Calculations on a neutral hafnium-site vacancy (V_Hf) (14-fold site) in Hf5Fe2Au (space group No. 140) (32 atoms per supercell, pure elements as reference) with GGA-PBEsol yield a defect formation energy of 2.32 eV.